Computed values

Mn₅Fe [C2/m] by r²SCAN -> volume 13 Å³/atom
ZnIn₆Sn₂ [C2/m] by r²SCAN -> volume 25 Å³/atom